DFT results

compound & system & theory & remark & Arrhenius parameter Ea of molecular desorption at 250 °C [eV] & log10 k_des (k_des in s⁻¹) for desorption of the intact molecule at 150 °C & log10 k_des (k_des in s⁻¹) for desorption of the intact molecule at 250 °C & log10 k_des (k_des in s⁻¹) for desorption of the intact molecule at 350 °C \\
\hline
amorphous SiO2 with 4.1 OH per nm² & ZrCl4 adsorbed on a full inhibitor layer of (dimethylamino)trimethylsilane (bound by SiMe3(NMe2) + H* → SiC3H9* + C2H7N; 2.8 per nm²), less one molecule per cell,, 1.45 nm² cell & transition-state theory on ωB97M-V//r2SCAN+rVV10 & not checked against measurements; one patch of a glass that a learned potential made; the slab has a lower form; with estimated vibrations & 1.07 & 4.6 & 7.0 & 8.7 \\